HSE06 on r2SCAN+rVV10 geometries run on nonpolar o-phase (Pbcn) Hf₀.₅Zr₀.₅O₂ (111) film with 2 layers of metal ions and vacuum on both sides, indexed on a 4.9 × 5.7 × 5.2 Å cell, Hf and Zr in alternate planes, bare (remark: not checked against measurements; it may have no barrier to the lower form; only metastable; the k-mesh can miss a band edge) finished: electron affinity from the bulk band edge for the surface with the higher vacuum level = 2.04 eV, bulk-referenced electron affinity (lower-vacuum-level side) = 1.80 eV
one-shot HSE06 on r2SCAN+rVV10 orbitals and geometries run on isolated slab with 2 metal-atom layers built from bulk ferroelectric Pca21 ZrO₂ in the (111) orientation, polar axis c, with 4 × (O replaced by 2 F) on each face per 46 Å² cell, faces named by its polarization as cut (remark: not checked against measurements; the film left that phase as it relaxed, and what it became depends on the search; the phase may yet survive in DFT; the k-mesh can miss a band edge) finished: E_vac − E_CBM at the negative polar face = 4.67 eV